{"compound": "CoCrO4", "space_group": "C2/c", "system": "V substituting for Cr, 1 in 6", "method": "r²SCAN", "remark": "doubtful: the cells may be in different spin or electronic states, so their differences needn't come from the stated change", "net spin moment of the cell [μB]": 11, "largest spin moment on one atom [μB]": 2.568}
{"compound": "rutile NiF2", "system": "copper dopant on a nickel site, 1 in 8", "method": "PBEsol", "net spin moment of the cell [μB]": 1, "largest spin moment on one atom [μB]": 1.607}
{"compound": "MgCd3Te4", "space_group": "Pm", "system": "V substituting for Cd (site 3 of 3), 1 in 12", "method": "TM", "net spin moment of the cell [μB]": 3, "largest spin moment on one atom [μB]": 2.518}
{"compound": "tetragonal Li2Cu2TiS4", "space_group": "I-42m, no. 121", "system": "neutral missing copper atom, 36-atom cell", "method": "r²SCAN", "remark": "doubtful", "net spin moment of the cell [μB]": 0.334, "largest spin moment on one atom [μB]": 0.057}
{"compound": "M'-type GdTaO4", "system": "lutetium dopant on a gadolinium site, 1 in 4", "method": "PBEsol", "net spin moment of the cell [μB]": 21, "largest spin moment on one atom [μB]": 6.799}
{"compound": "MgNi4O8", "space_group": "R-3m", "system": "N substituting for O (3-fold site), 12.5% N", "method": "PBEsol", "net spin moment of the cell [μB]": 1, "largest spin moment on one atom [μB]": 0.784}
{"compound": "Al6N5P", "space_group": "P31m", "system": "Ge substituting for P, 1 in 6", "method": "GAM", "net spin moment of the cell [μB]": 0.999, "largest spin moment on one atom [μB]": 0.300}
{"compound": "karrooite (MgTi2O5)", "system": "silver dopant on a titanium site, 1 in 12", "method": "r²SCAN", "net spin moment of the cell [μB]": 1, "largest spin moment on one atom [μB]": 0.335}